DFT results

- monoclinic La<sub>2</sub>ICl<sub>2</sub> (space group C2/m): hybrid DFT (HSE06) calculated least direct gap 0.90 eV
- tetragonal Rb<sub>2</sub>AgHgF<sub>6</sub> (space group I4/mmm): DFT (r2SCAN) calculated least direct gap 0.86 eV
- trigonal Cs<sub>2</sub>AgCrCl<sub>6</sub> (space group P-3m1): r²SCAN+U calculated least direct gap 1.97 eV
- cubic SrZrO<sub>3</sub>: hybrid DFT (HSE06) calculated least direct gap 5.28 eV, density 5.32 g/cm³, energy above competing phases 47 meV/atom [experiment: density 5.48 g/cm³ (cubic perovskite, pycnometry)]
- monoclinic BaGd<sub>2</sub>F<sub>8</sub> (space group C2/m): hybrid DFT (HSE06) calculated least direct gap 9.38 eV
- triclinic Ag<sub>3</sub>CuVO<sub>4</sub> (space group P-1): r²SCAN+rVV10 calculated least direct gap 0.82 eV
- rhombohedral MgHgF<sub>3</sub> (space group R-3m): r²SCANh calculated least direct gap 3.73 eV, density 7.54 g/cm³, energy above competing phases 170 meV/atom
- K2HgTe2 (space group Ibam): hybrid DFT (HSE06) calculated least direct gap 2.06 eV
- AgHgI3 (space group Cc): hybrid DFT (HSE06) calculated least direct gap 2.17 eV
- monoclinic SbBO<sub>3</sub> (space group Pc): hybrid DFT (HSE06) calculated least direct gap 4.55 eV
- triclinic KNaO (space group P-1): hybrid DFT (HSE06) calculated least direct gap 3.10 eV
- Cs3CuI2F3 (space group P-1): DFT (r2SCAN) calculated least direct gap 0.72 eV
- hexagonal SrO<sub>2</sub> (space group P6<sub>3</sub>/mmc): hybrid DFT (HSE06) calculated least direct gap 4.89 eV
- tetragonal TlGaTe<sub>2</sub> (space group I4/mcm): hybrid DFT (HSE06) calculated least direct gap 0.92 eV
- rhombohedral PbZrO<sub>3</sub> (space group R3c): hybrid DFT (HSE06) calculated least direct gap 4.00 eV
- monoclinic LiMnFeO<sub>4</sub> (space group Cc): r²SCAN+U calculated least direct gap 2.17 eV